First-principles data

| Formula | Symmetry | Theory | Remark | Result |
|---|---|---|---|---|
| Sr₂CaO₃ | P-3m1 | SCAN | - | formation energy from the elements -3.1 eV/atom |
| NaAg₃TiS₄ | P-43m | DFT-r2SCAN | - | cell volume per atom 24 Å³ per atom |
| PtAgCu₂ | P2/m | EAM (force field) | without LO-TO splitting | top zone-centre optical mode 249 cm^-1 |
| ScAlPAs | R3m | DFT-PBEsol | - | bulk elastic modulus 68 GPa |